First-principles data

- the reaction Ti(N(CH3)2)3* → Ti(N(CH3)2)2* + N(CH3)2* on Si/Ti-terminated Ti5Si3(0001): rev-vdW-DF2 (remark: this method puts whole depositions too far uphill; the program warned about an electronic state) reaction energy (each species adsorbed separately) -0.43 eV
- Ir(111), with a quarter layer of O in fcc hollows (2×2), C atom (bonded to 3 H and N; C-N 1.46 Å; one of 3 alike) of intact adsorbed Al(NMe2)3, coverage 0.98 per nm²: PBEsol ΔSCF on r2SCAN+rVV10 geometries (remark: not checked against measurements) core-level C 1s binding-energy shift (relative to C bonded to 3 H and N in gaseous Al(NMe2)3, after adding the adsorbate-free surface's work function) 0.05 eV
- interstitial O in amorphous In-Zn oxide (In:Zn = 5:1), at a site where it rests at charge 0 as a peroxide ion, with O bonded to In at 2.19 Å, In at 2.20 Å, In at 2.64 Å, and O bonded to In at 2.13 Å, In at 2.29 Å: HISS (remark: a learned potential made the glass; not checked against measurements, and a related check on crystals missed; a single hole may be bound too weakly; one site in one model; includes a lasting rearrangement of the glass; a lower form of another sort isn't counted) transition level below conduction band (0/-1) 0.43 eV
- reactant complex of the gas-phase ligand exchange Co(tmeda)Cl2 + AlH(CH3)2 → CoH(tmeda)Cl + Al(CH3)2Cl, quartet; tmeda: tetramethylethylenediamine: ωB97X-D3(BJ) Co-Cl distance (bond that the reaction breaks) 2.28 Å, Co-Cl Mayer bond order (bond that the reaction breaks) 0.66, Al-H distance (bond that the reaction breaks) 1.62 Å, Al-H Mayer bond order (bond that the reaction breaks) 0.82, Co-H distance (bond that the reaction forms) 3.60 Å, Co-H Mayer bond order (bond that the reaction forms) 0.00